First-principles data

gas-phase electron–CF₂Cl collision process yielding the CFCl⁺ fragment ion, a neutral F atom and 2 free electrons; PBE0-D3(BJ)//ωB97X-D3(BJ) (remark: not checked against measurements); thermochemical threshold energy at 0 K: 14.07 eV
gas-phase dissociative electron attachment e⁻ + AlMe3(OMe2) → AlMe2(OMe2)⁻ (as loosely held pieces) + CH3; PBE0-D3(BJ)//ωB97X-D3(BJ) (remark: not checked against measurements); thermochemical threshold energy at 0 K: 3.21 eV
the gas-phase ion-pair formation e⁻ + WO2(OMe)2 → WO2(OMe)⁻ + OCH3⁺ (rearranged) + e⁻; ωB97M-V//ωB97X-D3(BJ) (remark: not checked against measurements; far from the other functionals); thermochemical threshold energy at 0 K: 9.61 eV
gas-phase ion-pair formation e⁻ + InMe2Cl → InMe2⁺ + Cl⁻ + e⁻; ωB97M-V//ωB97X-D3(BJ) (remark: not checked against measurements); thermochemical threshold energy at 0 K: 6.59 eV
gas-phase dissociative electron attachment e⁻ + Rh(C5Me5)(C2H4) → Rh(C2H4) + C5Me5⁻; B2GP-PLYP-D3(BJ)//ωB97X-D3(BJ) (remark: not checked against measurements); thermochemical threshold energy at 0 K: 2.36 eV
ionizing electron–RuF(CO)₃ collision producing RuF(CO)₂ + CO⁺ + 2e in the gas phase; PBE0-D3(BJ)//ωB97X-D3(BJ) (remark: not checked against measurements); thermochemical threshold energy at 0 K: 15.12 eV
dissociative electron ionisation of an isolated ReO₃(NH₂) molecule giving neutral ReO₂(NH₂), O⁺ and 2 outgoing electrons; B2GP-PLYP-D3(BJ)//ωB97X-D3(BJ) (remark: not checked against measurements); thermochemical threshold energy at 0 K: 19.67 eV
gas-phase dissociative ionization e⁻ + InMe2(OH2) → InMe(OH2)⁺ + CH3 + 2 e⁻; PBE0-D3(BJ)//ωB97X-D3(BJ) (remark: not checked against measurements); thermochemical threshold energy at 0 K: 7.85 eV
the gas-phase ion-pair formation e⁻ + In(SiCl3)Cl2 → InCl2⁻ + SiCl3⁺ + e⁻; r2SCAN-D4//ωB97X-D3(BJ) (remark: not checked against measurements); thermochemical threshold energy at 0 K: 7.06 eV
the gas-phase dissociative ionization e⁻ + MoOCl(OMe) → MoOCl + OCH3⁺ (rearranged) + 2 e⁻; B2GP-PLYP-D3(BJ)//ωB97X-D3(BJ) (remark: not checked against measurements); thermochemical threshold energy at 0 K: 11.38 eV
gas-phase dissociative electron attachment e⁻ + Si(NMe2)(OMe)3 → Si(NMe2)(OMe)2⁻ + OCH3; PBE0-D3(BJ)//ωB97X-D3(BJ) (remark: not checked against measurements); thermochemical threshold energy at 0 K: 3.78 eV
gas-phase dissociative ionization e⁻ + W(CO)4(SMe2) → W(CO)4 + Me2S⁺ + 2 e⁻; B2GP-PLYP-D3(BJ)//ωB97X-D3(BJ) (remark: not checked against measurements); thermochemical threshold energy at 0 K: 10.44 eV
the gas-phase dissociative ionization e⁻ + InCl2(NEtMe) → InCl2 + NEtMe⁺ (rearranged) + 2 e⁻; PBE0-D3(BJ)//ωB97X-D3(BJ) (remark: not checked against measurements); thermochemical threshold energy at 0 K: 7.48 eV
gas-phase ion-pair formation e⁻ + c-C4H2F4 → C4HF4⁺ (SMILES FC1(F)[C]=CC1(F)F) (rearranged) + H⁻ + e⁻, parent molecule: 3,3,4,4-tetrafluorocyclobutene; r2SCAN-D4//ωB97X-D3(BJ) (remark: not checked against measurements); thermochemical threshold energy at 0 K: 11.59 eV
the gas-phase dissociative ionization e⁻ + FCN → CN + F⁺ + 2 e⁻, parent molecule: cyanogen fluoride; r2SCAN-D4//ωB97X-D3(BJ); thermochemical threshold energy at 0 K: 22.82 eV
the gas-phase dissociative ionization e⁻ + Cu(acac)(N2) → Cu(acac)⁺ + N2 + 2 e⁻, acac: acetylacetonato; ωB97M-V//ωB97X-D3(BJ) (remark: not checked against measurements; the double hybrid and the other functionals disagree); thermochemical threshold energy at 0 K: 8.38 eV